DFT results

rhombohedral InZr4Te8 in R-3m, #166, neutral V_Te (3-fold site), 26-atom simulation cell, with respect to the elemental phases; r²SCAN; formation energy 2.93 eV
tetragonal CuPt2Y in P4/mmm, #123, neutral V_Cu, 32-atom simulation cell, with respect to the elemental phases; HSE (remark: doubtful: it includes the strain energy of another functional's geometry); formation energy 0.89 eV
trigonal CrW3CN3 in P3m1, #156, neutral H_i, 32-atom simulation cell, with respect to the elemental phases; r2SCAN+rVV10; formation energy 1.04 eV
tetragonal NiLaGeN in P4/nmm, #129, neutral Ni_Ge, 32-atom simulation cell, with respect to the elemental phases; r2SCAN+rVV10; formation energy 1.67 eV
CsCl-type TlSm, neutral V_Sm, supercell of 32 atoms, under samarium-rich conditions; GGA-PBEsol; formation energy 1.69 eV
tetragonal InHg2AgS4 in I-42m, #121, neutral O_i, 32-atom simulation cell, with respect to the elemental phases; HSE (remark: doubtful: it includes the strain energy of another functional's geometry); formation energy 0.04 eV
Fe3PtPd2Ni2 in Cm, neutral Pd-on-Fe antisite (next to 2 Fe, 4 Ni, 4 Pd and 2 Pt), 32-atom cell, from the pure elements; mBEEF (remark: doubtful: it includes the strain energy of another functional's geometry); formation energy 0.44 eV
tetragonal CrCu4Se4 in I-42m, #121, neutral Cu_Se, 36-atom simulation cell, with respect to the elemental phases; SevenNet-l3i5 (machine-learned potential); formation energy 2.41 eV